Computed values

WTi₂B₆ (R3̄m)
functional: rSCAN
density of states N(E) averaged over approximately E_F ± 0.2 eV: 0.255 states/eV per atom

MgSc2ZrO6 (R3)
functional: PBEsol
remark: without LO-TO splitting
maximum zone-center phonon frequency (no LO-TO splitting): 653 cm^-1

BrF5 (Cmc21)
functional: rVV10
remark: doubtful: it relaxed to a cell whose proportions differ from the given one's by over 8%; without LO-TO splitting
maximum zone-center phonon frequency (no LO-TO splitting): 605 cm^-1

Mn₂Mg₂SiGe (Imma)
functional: PBEsol
remark: not the ground state
energy of mixing ΔE_mix (reference states: MgMnSi and MgMnGe, both in space group P4/nmm): 1.856 meV/atom
isotropic Poisson ratio (VRH): 0.262
polycrystalline longitudinal sound velocity: 6.024 km s⁻¹
polycrystalline transverse sound velocity: 3.421 km s⁻¹
Debye characteristic temperature from elastic data: 454.9 K

ZrWS₂Se₂ (P3m1)
functional: HSE06+D3(BJ)
density of states N(E) averaged over approximately E_F ± 0.2 eV: 0.196 states/eV per atom

inverse Heusler SnRuMn₂, at the lattice parameters of Mn₂FeSn
functional: r²SCAN
theoretical band gap E_g: 0.00 eV

Te2Se (P63mc), +3% uniaxial strain along [1-100], other dimensions held
functional: DSH
theoretical band gap E_g: 0.55 eV

Cu₂BiLaO₂Te₂ (P4mm)
functional: WC
remark: doubtful: it includes the strain energy of another functional's geometry
heat of formation: -1.24 eV atom⁻¹